Simulation summary

Crystal & Space group & Method & Bulk resistivity at room temperature [μΩ cm] \\
\hline
NbNiCu2 & Pmmn & r²SCAN & 31.4 \\
Sc4CS3 & Cmmm, orthorhombic & r²SCAN & 27.0 \\